Within B3LYP-D4/C-PCM, the H2PO4⁻ cleavage TS of the Si-N bond of the SiCN cluster model Si(CH3)3-NHSiH3 in aqueous solution (3 further explicit waters, etchant at 1 mol/L, direct path with no adduct; at this point: Si-O forms and Si-N breaks) is found to have a length of the Si–N bond to the leaving group of 1.936 angstrom, an imaginary frequency (absolute value) of 52 cm^-1, a length of the forming Si–O bond of 2.839 angstrom and an angle of the bond being formed to the leaving-group bond of 179 degrees.
the third transition state in the aqueous cleavage of the Si-N bond of Si(NH2)3-NH2 (a cluster model of silicon nitride) by acid hydrolysis with H3O⁺ (6 further explicit waters, etchant at 1 mol/L, associative path; at this point: 2 H transfers) was studied in B3LYP-D4/C-PCM, where its length of the Si–N bond to the leaving group equals 2.073 angstrom and its imaginary frequency (absolute value) equals 594 cm^-1.